{"compound": "unsupported (112) nanosheet comprising 8 cationic layers of t-ZrO2 (P42/nmc)", "system": "planes indexed in a 3.6 Å × 3.6 Å × 5.2 Å cell, 3 O → 2 N exchanges at a coverage of 1 per 37 Å² cell on each face", "method": "HSE06 on r²SCAN+rVV10 geometries", "remark": "this method missed its lab check; it may have no barrier to the lower form; only metastable; the k-mesh can miss a band edge", "ionization energy from the bulk VBM at the surface with the higher vacuum level [eV]": 6.73, "bulk-referenced ionization potential on the side with the lower vacuum level [eV]": 6.54}